Calculations on an O atom (in C8H19N2OW; bonded to H and W; accepting an H bond from O, donating an H bond to O) of the adsorbed product of the step O-W(NtBu)2(NMe2)* + H2O → O-W(NtBu)2(OH)* + HNMe2 (earlier: W(NtBu)2(NMe2)2 binds at O-H and loses NMe2 as HNMe2) on α-cristobalite SiO2(101) surface with 4.9 single silanol groups per nm² (surface coverage 0.61 nm⁻²) with r²SCAN ΔSCF on r²SCAN+rVV10 geometries (remark: its lab check passed, but had no case like this; the product may have lower forms) yield a core-level O 1s binding energy (from the vacuum level of the adsorbate-free surface, calibrated to one measured line) of 537.58 eV, a core-level O 1s binding-energy shift (relative to the substrate's own line) of -0.39 eV, an initial-state part of the O 1s shift (relative to the substrate's own line) of 0.13 eV and a final-state (screening) part of the O 1s shift (relative to the substrate's own line) of -0.52 eV. Calculations on one Ag adatom on free-standing monolayer h-BN with a four-atom hole (one N and its three neighbours) whose 6 rim atoms each carry one H (adsorption configuration, supercell of 74 atoms excluding the adatom) with r²SCAN+rVV10 yield a highest filled level relative to the vacuum (on the atom's side) of -4.79 eV and a lowest empty level relative to the vacuum (on the atom's side) of -3.57 eV. Calculations on Mg and Ti co-doped wurtzite AlN (16.7% and 16.7% of cation sites, respectively) ((0001) film, -2% biaxial strain, one Al32Mg8Ti8N48 SQS) with PBEsol (remark: not checked against measurements) yield a lattice constant a of 3.129 Å and a lattice constant c of 5.098 Å. Calculations on a vacancy of O in cubic Y2O3 (Ia-3) (charge -1, spin 1/2, about C1 symmetry, nucleus: Y with 6 O at 2.24 to 2.38 Å, 3.9 Å from the atom with the most spin) with r²SCAN on HSE06 geometries (remark: hardly checked against measurements for such a metal; the orbital term is left out, and may be large; the isotropic part lacks core polarization) yield an isotropic ⁸⁹Y hyperfine coupling a of -8.32 MHz and an axial ⁸⁹Y hyperfine coupling b (A∥ = a + 2b) of -1.88 MHz. Calculations on the reaction MoCl5 → MoCl4* + Cl* at a full inhibitor layer of trichloro(propyl)silane (bound by Si(nPr)Cl3 → SiC3H7* + 3 Cl*; 1.3 per nm²) on bare W(110) (1.48 nm² cell) with rev-vdW-DF2//r²SCAN+rVV10 (remark: not checked against measurements; from a constrained structure, not a true saddle; the inhibitors move aside, over an unknown barrier) yield a transition-state energy (relative to the separated reactants) of -5.13 eV and a shift of the transition-state energy by the inhibitor (inhibited less uninhibited surface, each at its best site) of 1.01 eV. Calculations on one H2O molecule in amorphous Si2N2O (at one cell's bottleneck, in a ring of 7 Si, 6 N and 1 O atoms, centred 0.96 Å from the nearest atom of the undisturbed glass, closest contact H to O 1.38 Å) with transition-state theory on r²SCAN+rVV10 (remark: not checked against measurements; a learned potential made the glass; for the intact gas, which may also react with the glass; uncertain by an order of magnitude or more; a real film may be far more permeable) yield a log10 of the permeability in mol/(m s Pa) (that cell's, dilute gas, 200 °C) of -46.0, a log10 of the permeability in mol/(m s Pa) (that cell's, dilute gas, 400 °C) of -37.2 and a log10 of the permeability in mol/(m s Pa) (that cell's, dilute gas, 900 °C) of -28.3. With PBE0-D3(BJ)//ωB97X-D3(BJ), we obtain for the gas-phase dissociative electron attachment e⁻ + EtCOMe → CH3CH2CO⁻ + CH3 (parent molecule: 2-butanone) (remark: not checked against measurements) a thermochemical threshold energy at 0 K of 3.27 eV. Calculations on Pt substituting for Si at the 90° Shockley partial in Si (Fd-3m) (Burgers vector 1/6⟨112⟩, line along ⟨110⟩, glide plane (111), core structure: glide set, with the double-period reconstruction, one defect per 15.4 Å of line) with r2SCAN (remark: this method missed its lab check) yield a binding energy to the dislocation (positive if they attract, charge 0) of 1.09 eV and a binding energy to the dislocation (positive if they attract, charge -1) of 1.16 eV. With HSE06-D3(BJ)//r²SCAN+rVV10, we obtain for the reaction O-H* + Mo(MeCp)(CO)2(NO) → O-Mo(CO)2(NO)* + MeCpH (Mo(MeCp)(CO)2(NO) = dicarbonyl(methylcyclopentadienyl)(nitrosyl)molybdenum) on OH/NH-covered β-Si3N4(0001), with 6.0 OH nm⁻² and 6.0 NH nm⁻² (1.50 nm² periodic slab model) (remark: not checked against measurements; the slab has a lower form) a reaction energy (from the separated reactants to the separated products) of 0.78 eV. Calculations on the gas-phase reaction Hf(NMe2)4 + H2O → Hf(NMe2)3(OH) + HNMe2 with ωB97M-V//PBE0-D3(BJ) (remark: not checked against measurements) yield a reaction enthalpy at 298 K of -61.1 kJ/mol, a Gibbs energy of reaction at 298 K and 1 bar of -72 kJ/mol, a Gibbs energy of reaction at 500 K and 1 bar of -81 kJ/mol and a Gibbs energy of reaction at 700 K and 1 bar of -90 kJ/mol. Calculations on the reaction C2H2* → CHC* + H* on Si-terminated NiSi2(111) with harmonic transition-state theory on optB88-vdW//rev-vdW-DF2 (remark: the same calculation in rev-vdW-DF2 missed its lab check on barriers) yield a log10 of the forward rate constant in s⁻¹ (200 °C) of -1.3, a log10 of the forward rate constant in s⁻¹ (300 °C) of 1.3, a log10 of the forward rate constant in s⁻¹ (400 °C) of 3.2, a log10 of the backward rate constant in s⁻¹ (300 °C, per site at unit coverages) of 6.9 and a log10 of the reaction probability per collision from the gas (300 °C) of -0.4. With RPBE, we obtain for the Sc self-interstitial in Al2Sc (Fd-3m) (remark: the same calculation in r2SCAN missed its lab check on diffusion in compounds; its lowest form is Sc on Al's site plus Al interstitial; a lower path may exist) a migration barrier of 0.87 eV, an activation energy of diffusion, formation plus migration (stoichiometric crystal at 300 °C) of 5.12 eV and a migration barrier counted from the lowest metastable state on its path of 0.01 eV. With r²SCAN+rVV10//rev-vdW-DF2, we obtain for the reaction tmeda* → CH3N(CH3)CH2CHN(CH3)CH3* + H* on Ni-terminated δ-Ni2Si(100) (axes b < a < c) (tmeda: tetramethylethylenediamine) (remark: not checked against measurements) a reaction energy (each species adsorbed separately) of 0.36 eV. Calculations on O bound to the Co vacancy in AlCo (Pm-3m) (O coordinated by 1 Co and 4 Al, vacancy formation energy included, O from H2O releasing H2, removed Co referenced to elemental Co) with r²SCAN+rVV10 on rescaled r²SCAN geometries (remark: not checked against measurements; run without spin, though r2SCAN would give the crystal moments) yield a solution energy (without zero-point energy) of 1.44 eV and a solution energy (with zero-point energy from r2SCAN) of 1.21 eV. Calculations on an As dangling bond (backed by two Ga) near the interface of Al2O3 on As-terminated GaAs(001) (0.7 Å into the GaAs from interface 1, the upper As-terminated (001) face of GaAs against Al2O3) with TASK (remark: one site in one model; the same calculation in HSE06 failed its lab check on Si and SiC) yield an effective correlation energy U (charge 0) of -0.42 eV. Calculations on thermal ALD of Mo on Mo(110) from Mo(CO)6, then CH3OH (doses: 10 Pa for 2 s then 100 Pa for 10 s, with 5 s purges) with a mean-field microkinetic model on rev-vdW-DF2 (worse than guessing on published processes) (remark: this model missed its lab check; the model has no sink for the precursor's carbon, so any that stays limits growth; saturation is unsure, as dense layers rebuild the surface; no growth of Mo, with solid C favoured; that may be false, as this functional puts deposition too far uphill; not yet steady) yield a net Mo growth per cycle (100 °C) of 0.073 atoms/nm². With r²SCAN with spin–orbit coupling + a Boltzmann size-effect model, we obtain for rock-salt ZrN (Fm-3m) (averaged over orientations, single crystal with fully diffuse surfaces) (remark: not checked against measurements; its bulk resistivity comes from a calculation that missed its lab check; the phonons aren't converged) a square-wire resistivity at 295 K (5 nm wide) of 27.3 μΩ cm, a square-wire resistivity at 295 K (10 nm wide) of 20.4 μΩ cm, a square-wire resistivity at 295 K (20 nm wide) of 17.2 μΩ cm and a square-wire resistivity at 295 K (50 nm wide) of 15.4 μΩ cm. Calculations on the gas-phase dissociative electron attachment e⁻ + MoOCl(NEtMe) → MoO(NEtMe)⁻ + Cl with r²SCAN-D4//ωB97X-D3(BJ) (remark: not checked against measurements; a ground state's spin is unsure) yield a thermochemical threshold energy at 0 K of 3.87 eV. Calculations on N on O's site in monoclinic HfO2 (P21/c) (on the O site with 3 Hf neighbours at a mean 2.08 Å, net spin 1 μB at charge +2 and 0 μB at charge +1, in a metastable form at charge +1) with DD-r²SCAN (remark: it has rearranged away from the named sites; one charge is never the lowest (negative U); the host also self-traps holes; such values missed their lab check) yield an emission width at 0 K (hole capture at charge +1) of 0.57 eV. Calculations on an In atom (bonded to 5 O at 2.08 to 2.27 Å) in amorphous 5:1:6 indium-gallium-zinc oxide (non-defective cell, melt-quench realization 3) with HSE06 on r²SCAN geometries (remark: such values missed their lab check, which had only other elements; a learned potential made the glass) yield a quadrupole coupling C_Q of ¹¹⁵In of 282 MHz. Calculations on an O atom (bonded to 3 In and 1 Zn; 3.23 Å from the defect) at an O vacancy holding one H (charge -1; as H on metal; the missing O was bonded to 3 In; nearest metals In at 1.5 Å, In at 2.2 Å, Ga at 2.5 Å, In at 2.7 Å and In at 3.5 Å) in amorphous 3:1:2 indium-gallium-zinc oxide with r2SCAN (remark: not checked against measurements; a learned potential made the glass; it may ionize in a larger cell; metals trap two of the electrons, and in HSE06 such forms are almost never as stable as charge +1; includes a lasting rearrangement of the glass; without the cell's charged background, about 0.2 eV higher per unit of positive charge; with the core hole its sign may differ) yield an initial-state O 1s binding-energy shift (relative to its element's mean in the defect-free film) of 0.09 eV and an initial-state O 1s binding-energy shift (relative to the same atom without the defect) of 0.32 eV. Calculations on C2H2 adsorbed on bare Cu(111) (coverage 1.14 per nm², intact) with rev-vdW-DF2 (remark: the same calculation in r2SCAN+rVV10 missed its lab check) yield an adsorption energy (negative if bound) of -1.47 eV. With HSE06 on r²SCAN geometries, we obtain for an In atom (neighbours O at 2.07, 2.15, 2.21, 2.23, 2.23 and 2.25 Å; nearest metal Zn at 3.02 Å; 4.19 Å from the defect) at interstitial H (charge 0; as H on metal; nearest metals Zn at 1.7 Å, Zn at 2.8 Å, Ga at 2.9 Å, In at 3.2 Å and In at 3.3 Å) in amorphous 2:1:2 indium-gallium-zinc oxide (remark: a learned potential made the glass; the structure isn't a minimum in HSE06; this method's Ga and In couplings were 30 to 70% too small in two measured radicals; the isotropic part lacks core polarization; this form is never the stable one in HSE06) an isotropic ¹¹⁵In hyperfine coupling of -26.8 MHz, a principal ¹¹⁵In hyperfine value (smallest in size) of -25.1 MHz, a principal ¹¹⁵In hyperfine value (middle in size) of -27.4 MHz and a principal ¹¹⁵In hyperfine value (largest in size) of -27.8 MHz. With r2SCAN, we obtain for an O2 molecule at an interstitial site in amorphous InGaZnO with an In:Ga:Zn ratio of 2:1:1 (at a site beside a void where it rests at charge 0 as a triplet O2 molecule, with O bonded to In at 2.61 Å, and O bonded to Zn at 2.30 Å) (remark: a learned potential made the glass; not checked against measurements, and a related check on crystals missed; one site in one model; includes a lasting rearrangement of the glass) a transition level below conduction band (0/-2) of 0.64 eV, a transition level below conduction band (0/-1) of 0.75 eV and a transition level below conduction band (-1/-2) of 0.54 eV.